Calculations on the point defect Rh_Hf in m-HfO2 (charge 0, spin 1/2, about C1 symmetry, nucleus: O with 1 Rh at 2.09 Å and 3 Hf at 2.17 to 2.27 Å, 2.09 Å from the atom with the most spin) with r2SCAN on HSE06 geometries yield a quadrupole coupling eQVzz/h of ¹⁷O of -4.07 MHz and a net spin on the atom (in its Voronoi cell) of 0.049 electrons.
Calculations on an O atom (of a hydroxyl; neighbours In at 2.10 Å (which has 6 O), In at 2.26 Å (6 O), In at 2.32 Å (5 O); H at 0.975 Å; 0.98 Å from the defect) at two interstitial H from a split H2 (charge 0; as one H on metal and a hydroxyl; the metals nearest to either H are In at 1.9 Å, In at 2.0 Å, In at 2.5 Å, In at 2.6 Å and In at 2.7 Å) in non-crystalline In–Ga–Zn oxide with [In]:[Ga]:[Zn] = 10:1:1 with r2SCAN ΔSCF (remark: a learned potential made the glass) yield a core-level O 1s binding-energy shift (relative to its element's mean in the defect-free film) of 1.73 eV.
Calculations on gaseous Mo(acac)2 (name: bis(acetylacetonato)molybdenum) with G0W0@ωB97X-D3(BJ)//ωB97X-D3(BJ) (remark: not checked against measurements) yield a binding energy of occupied level 13 (counted from the highest, with levels of like energy grouped) of 13.0 eV, a binding energy of occupied level 14 (counted from the highest, with levels of like energy grouped) of 13.5 eV, a binding energy of occupied level 15 (counted from the highest, with levels of like energy grouped) of 13.6 eV, a binding energy of occupied level 16 (counted from the highest, with levels of like energy grouped) of 14.1 eV, a binding energy of occupied level 17 (counted from the highest, with levels of like energy grouped) of 14.1 eV and a binding energy of occupied level 18 (counted from the highest, with levels of like energy grouped) of 14.2 eV.
With r2SCAN+rVV10, we obtain for a C atom (bonded to H, C and N; one of 2 alike) of intact adsorbed 1,3-dimethylimidazol-2-ylidene on hydroxylated (-111) surface of monoclinic ZrO2 with 4.5 bridging OH groups per nm² (adsorbed at an areal density of 0.75/nm²) (remark: a bond of the surface opens) a bond length C-H of 1.08 Å, a bond length C-C of 1.35 Å, a bond length C-N of 1.37 Å and a height above the adsorbate-free surface's top heavy atom of 3.4 Å.